DFT results

- In2HfN2 in No. 166: DFT-LDA (remark: without LO-TO splitting) ω_max(Γ) 595 cm-1
- BeO in No. 136, (110) plane strained biaxially by +1%: GGA-PBEsol strain energy Es 1.826 meV per atom, mean in-plane stress (negative in compression) 4.638 GPa
- CsRbLi4AsP in No. 25: GGA-PBEsol (remark: without LO-TO splitting) ω_max(Γ) 456 cm-1
- Pt2CuLi in No. 225: HSEsol calculated band gap Eg 0.00 eV
- ZrGe in No. 225: r²SCAN electron-phonon coupling constant λ 0.178, electron MFP at 300 K 14.71 nm
- MgGa2Se4 in No. 166, at the lattice parameters of MgAl2Se4: DFT-LDA lowest zone-center optical phonon frequency (negative if imaginary) 35.14 cm-1
- Ag4Al in No. 12: SCAN (remark: doubtful: it includes the strain energy of another functional's geometry) formation energy per atom -0.08 eV/atom
- CsKIn2O2 in No. 8: GGA-PBEsol volume per atom 24.9 Å3/atom